crystal, space group, case, method, result
monoclinic AgBS2, C2/m, constrained to the AgBSe2 lattice, HISS, density of states within about 0.2 eV of the Fermi level 0.280 states/eV per atom
rutile iridium dioxide, -, +1% uniaxial deformation along [100], DFT-LDA, "density of states within about 0.2 eV of the Fermi level 0.470 states/eV per atom; energy relative to the unstrained cell 0.266 meV/atom; uniaxial stress, positive in tension 0.875 GPa"
orthorhombic Y2RuNiZn, Imm2, "biaxial ε∥ = -1%, (001) plane", r2SCAN+rVV10, "density of states within about 0.2 eV of the Fermi level 0.593 states/eV per atom; energy relative to the unstrained cell 1.691 meV/atom; mean in-plane stress, positive in tension -1.597 GPa"
orthorhombic Au3In4, Cmmm, -, HSE, density of states within about 0.2 eV of the Fermi level 0.321 states/eV per atom
cubic Sr6AlFeO2, Fm-3m, -, optB88-vdW+U, density of states within about 0.2 eV of the Fermi level 1.222 states/eV per atom; spin polarisation near the Fermi level -62.94 %; largest spin moment on one atom 3.558 μB
tetragonal tantalum trialuminide, P4/mmm, -, DFT-LDA, density of states within about 0.2 eV of the Fermi level 0.391 states/eV per atom; mean Fermi velocity 6.137 10⁵ m/s
MgAg3B, P63/mmc, -, optB86b-vdW, density of states within about 0.2 eV of the Fermi level 0.172 states/eV per atom
tetragonal Ta2AuMg, P4/mmm, constrained to the Ta2AuAl lattice, DFT-LDA, density of states within about 0.2 eV of the Fermi level 0.574 states/eV per atom; mean Fermi velocity 5.340 10⁵ m/s
orthorhombic TaWGe2Si2, Cmmm, -, MS-PBEl, density of states within about 0.2 eV of the Fermi level 0.245 states/eV per atom
monoclinic iron thiochromite, C2/m, "biaxial ε∥ = -2.4%, (001) plane", optB88-vdW, density of states within about 0.2 eV of the Fermi level 0.675 states/eV per atom
rhombohedral SnGe5C2, R3m, "biaxial ε∥ = -1.5%, (0001) plane", TPSS, density of states within about 0.2 eV of the Fermi level 0.110 states/eV per atom
cubic La2AgSi, Fm-3m, -, GGA-PBEsol, density of states within about 0.2 eV of the Fermi level 0.935 states/eV per atom; mean Fermi velocity 2.441 10⁵ m/s; shear modulus (Hill average) 20.10 GPa; Young's modulus (Hill average) 54.64 GPa; elastic constant C11 81.43 GPa; elastic constant C12 56.34 GPa
hexagonal Sc3Pd2Zn3, P-62m, -, HSE12s, density of states within about 0.2 eV of the Fermi level 0.568 states/eV per atom
hexagonal SrPdAg, P-6m2, -, DFT-LDA, density of states within about 0.2 eV of the Fermi level 0.323 states/eV per atom; mean Fermi velocity 8.068 10⁵ m/s
cubic Y6Al2O, Fm-3m, -, LAK, density of states within about 0.2 eV of the Fermi level 0.953 states/eV per atom
TiFe5, F-43m, at 5 GPa, OFR2, density of states within about 0.2 eV of the Fermi level 0.789 states/eV per atom; spin polarisation near the Fermi level -25.13 %; largest spin moment on one atom 2.888 μB